Simulation summary

rutile-structured TiO2 with 2 aluminum substituted for titanium and 1 missing oxygen atom per 16 formula units, lowest arrangement found, (101) film strained 50% of the way to the lattice of IrO2, space group P1
functional: PBEsol
remark: not checked against measurements; the rutile cell can't hold a distortion that may lower it; functionals give different space groups; for one orientation of the dopants
calculated band gap Eg: 2.00 eV

InGaZnO4 (IGZO) (space group No. 10), pair made of a Ga vacancy and a H interstitial defect, with its cations ordered, net spin 1 μB at charge -1 and 0 μB at charge -2
functional: HISS
remark: one charge is never the lowest (negative U); such values missed their lab check
vertical emission energy for recombination of a conduction band electron with the defect in charge state -1: 0.80 eV
vertical absorption energy for exciting an electron from the defect at charge -2 to the conduction band: 3.38 eV
vertical transition energy for radiative hole capture, initial charge state -2: 0.66 eV
vertical photoionisation energy for hole release from charge state -1: 3.24 eV

TaReSi (space group No. 189), r2SCAN structure
functional: r²SCAN
ρ₀λ product along a (constant mean free path approximation): 20.9 ×10⁻¹⁶ Ω m²
resistivity–mean free path product for transport along c, constant-λ approximation: 12.0 ×10⁻¹⁶ Ω m²
ρ·λ (constant-MFP model, with ρ taken as 3/Tr σ): 16.8 ×10⁻¹⁶ Ω m²

an adlayer of Cp on Ni-terminated δ-Ni2Si(100) (axes b < a < c), 1.05 nm² cell
functional: RPBE//rev-vdW-DF2
remark: not checked against measurements; at best metastable in rev-vdW-DF2; a forced packing, past saturation
E_form per adsorbate (mean, 4.8 nm⁻², reference states CH4(g), H2(g)): 7.62 eV

Li single atom + V_S(top) in free-standing 1H-TaS2 monolayer, where it lands from above
functional: rev-vdW-DF2
QTAIM charge of Li: 0.90 e
Hirshfeld magnetic moment of Li: 0.00 Bohr magnetons
net magnetic moment (spin): 0 Bohr magnetons
minimum Li–S distance: 2.36 angstrom
minimum Li–Ta distance: 3.06 angstrom

BCl3/β-Si3N4(0001) with 6.0 OH and 6.0 NH per nm², coverage 0.67 per nm², intact
functional: HSE06-D3//r²SCAN+rVV10
remark: not checked against measurements; the surface is metastable, as it has a lower form; a bond of the surface opens
E_ads (negative for stable adsorption): -1.18 eV

H interstitial near the amorphous Al2O3/amorphous InGaZn4O7 interface, 6.9 Å into the amorphous InGaZn4O7 from interface 2, bonded to 1 O at charge +1, bonded to 1 In + 1 Zn at charge -1, Fermi level at the VBM of amorphous InGaZn4O7, against H2 molecules
functional: HSE06
remark: one site in one model; not checked against measurements
defect formation energy in charge state -1: 2.84 eV

Si (silicon) (space group No. 227), Pb_Si at the (111) intrinsic stacking fault, charge 0, relative to its site in the bulk
functional: HSE06 on r²SCAN geometries (VASP)
remark: not checked against measurements
E_site at d = 0.4 Å from the fault center (hexagonal layer): -0.081 eV
E_site at d = 2.8 Å from the fault center (hexagonal layer): -0.062 eV

chromium–technetium neutral-atom pair in isolation, lowest electronic state found, head-on collision, by centre-of-mass energy
functional: scalar-relativistic MP2
remark: not checked against measurements
r_min(E = 100 eV): 0.986 angstrom
r_min(E = 300 eV): 0.793 angstrom
r_min(E = 1000 eV): 0.593 angstrom
r_min(E = 3000 eV): 0.4105 angstrom

ligand-exchange pathway from SiHCl3 + SiH3N(CH3)2 to SiHCl2N(CH3)2 + SiH3Cl in the gas phase
functional: ωB97M-V//ωB97X-D3(BJ)
remark: not checked against measurements; part of the path wasn't followed, so the barrier may be higher
ΔH‡(298 K) relative to separated reactants on the singlet surface: 44.8 kJ mol⁻¹

Mo (molybdenum) (space group No. 229), (12 5 5) facet, unreconstructed, vicinal to (211)
functional: r²SCAN+rVV10 on rescaled PBEsol geometries
remark: not checked against measurements
work function φ: 4.10 eV

one Ru atom on free-standing monolayer InSe with one Se vacancy in the upper face, where it lands from below
functional: r²SCAN+rVV10
remark: this method missed its lab check
z − z_mid, with z_mid the mid-plane of the sheet: -4.00 angstrom

C at the coincidence interface of Ru(0001) with TiN(001), one solute atom per 1.01 nm², matched at 16:11 surface cells, rotated by 4.3°, TiN strained by 3.1% and -0.2%
functional: r²SCAN
remark: this method missed its lab check; an idealized interface, with no sites tried inside the TiN
solute-induced change in the work of separation per solute atom in the Rice-Wang model, solute on the Ru side after fracture (negative = embrittling): -0.85 eV
change in the Griffith work of interfacial separation due to the solute (solute on the Ru fracture surface): -0.13 J m-2

adsorbate-free W(110) surface, ordered monolayer of the phosphonic acid C12H27O3P (R-PO(OH)2 → RPO3* + H2, R = dodecyl), 4.04 molecules per nm², 2 per cell
functional: rev-vdW-DF2
remark: not checked against measurements
SAM formation energy per molecule vs the unfunctionalized surface and gas-phase precursor (negative if exothermic): -4.31 eV
grafting energy per unit area from the vapour onto the ungrafted surface (negative = favourable): -17.4 eV/nm²
work function of the unfunctionalized surface: 5.07 eV

an O vacancy with added NH near the interface of amorphous SiO2 on amorphous InGaZnO4 (model 2), 1.3 Å into the amorphous InGaZnO4 from interface 2
functional: r²SCAN
remark: one site in one model; the glass itself may hold the carrier; includes a wider rearrangement of the stack; its depth differs with its charge; the same calculation in HSE06 missed its lab check
E(+2/0) − EV, with EV of amorphous InGaZnO4: 0.52 eV

InAl7N8 (space group Cm), Si on Al's site, an ordered alloy, on the 4b site with 4 N neighbours at a mean 1.89 Å
functional: DD-RSH-CAM + a hydrogenic model with r²SCAN's band mass
remark: this method missed its lab check
ε(0/+1) − Ev: 5.17 eV
donor ionization energy (0/+1): 0.05 eV